Simulation summary

CH₃CH₂C(O)CHCHCCH* + O* -> CH₃CHC(O)CHCHCCH* + OH* on Mo (110) by optB88-vdW//rev-vdW-DF2 (remark: not checked against measurements) → reaction energy E_rxn, non-interacting separate adsorbates 0.82 eV
Ru(0001) with its terrace covered by 1.0 Br per nm², etch step *Ru + *Br → RuBr(g) (the Ru is an adatom, and takes Br from the terrace), cell area 1.01 nm² by r2SCAN+rVV10 (remark: not checked against measurements) → reaction energy to the adsorbed product in its most stable configuration found 0.25 eV
reaction of adsorbed cyclo[CCCH₂CH₂CCHCH₂CH] with adsorbed O to adsorbed cyclo[CCCH₂CHCCHCH₂CH] and OH on Ir(111) by rev-vdW-DF2 (remark: not checked against measurements) → reaction energy E_rxn, non-interacting separate adsorbates 0.32 eV
reaction SiCH₃(a) → CH₃(a) + Si(a) on CoSi₂(111) (Si termination) by rev-vdW-DF2 (remark: not checked against measurements) → reaction energy E_rxn, non-interacting separate adsorbates 0.38 eV
surface dissociation step CH₃CH(CH₂)NC(CH₃)NCH(CH₃)CH₃* + * → CH₃CH(CH)NC(CH₃)NCH(CH₃)CH₃* + H* on Al/Co-terminated CoAl(110) by RPBE//rev-vdW-DF2 (remark: not checked against measurements; the program warned about an electronic state) → reaction energy E_rxn, non-interacting separate adsorbates -0.13 eV
amorphous SiO₂ surface with an OH density of 4.1 nm⁻², reaction OH* + CF3C2H4SH → C3H4F3S* + H2O, supercell area of 1.45 nm² by rev-vdW-DF2//r2SCAN+rVV10 (remark: not checked against measurements; one patch of a glass that a learned potential made; the slab has a lower form) → reaction energy from the separated reactants to the adsorbed products 0.27 eV, energy of the separated products relative to the separated reactants 0.34 eV, desorption energy of the gaseous by-product 0.07 eV
the reaction Ti(CH3CH(CH3)O)3(NH)* + H* → Ti(CH3CH(CH3)O)2(NH)* + CH3CH(CH3)OH* on N/Ti-terminated TiN(100) by RPBE//rev-vdW-DF2 (remark: this method puts whole depositions too far uphill) → reaction energy E_rxn, non-interacting separate adsorbates 0.50 eV
Si(110), with one F on each top Si atom, etch step (*Si)SiF3 → *SiF + SiF2(g) (SiF2 leaving; once the site has reacted with 2 F2), 1.25 nm² cell by HSE06-D3(BJ)//r2SCAN+rVV10 with a ωB97M-V cluster correction (remark: r2SCAN+rVV10 missed its lab check on desorption; may include the relief of strain in an etched pit) → reaction energy to separated products 0.89 eV, desorption energy of the gas-phase product 0.20 eV
loss of one H atom from adsorbed MoO(OH) to the surface, forming MoO₂* and H*, on Si-terminated MoSi₂(112) in the tetragonal phase by optB88-vdW//rev-vdW-DF2 (remark: this method puts whole depositions too far uphill) → reaction energy E_rxn, non-interacting separate adsorbates -0.71 eV
Cl-covered monoclinic HfO₂(1̄11), 9.2 Cl atoms/nm², ligand transfer Cl* + BBr3 → Br* + BClBr2, which hands Br to a top Hf atom (originally bonded to 4 O and 3 Cl), cell area 1.31 nm² by r2SCAN+rVV10 (remark: not checked against measurements; a far lower form of the product probably exists; includes the strain of a crowded layer) → net reaction energy including product desorption, relative to the separated reactants -0.05 eV, reaction energy to the adsorbed products, referenced to the separated reactants, excluding desorption -0.36 eV, product desorption energy 0.31 eV
CH₃NH₂* → CH₃* + NH₂* on Rh(111) by RPBE//rev-vdW-DF2 (remark: not checked against measurements) → reaction energy E_rxn, non-interacting separate adsorbates 0.47 eV
NH₃* + I* → NH₂* + HI* step on the (110) surface of NiAl with mixed Al/Ni termination by r2SCAN+rVV10//rev-vdW-DF2 (remark: not checked against measurements) → reaction energy E_rxn, non-interacting separate adsorbates 1.95 eV
elementary step SiH₃SiH₂(ad) → SiH₃(ad) + SiH₂(ad) on TiSi(210) terminated by Si atoms (axis order b < c < a) by r2SCAN+rVV10//rev-vdW-DF2 (remark: not checked against measurements) → reaction energy E_rxn, non-interacting separate adsorbates 0.32 eV
Cu native-oxide surrogate, Cu₂O(100) with 5.6 bridging OH per square nanometer, reaction O-[C6H11]* + Hf(NMe2)4 → O-Hf(NMe2)3* + [C6H11]NMe2 (Hf(NMe2)4 = tetrakis(dimethylamido)hafnium) at a full inhibitor layer of 3-hexyne (bound by hexyne + H* → C6H11*; 2.8 per nm²), less one molecule per cell,, supercell area of 1.43 nm² by r2SCAN+rVV10 (remark: not checked against measurements) → reaction energy from the separated reactants to the adsorbed products 0.45 eV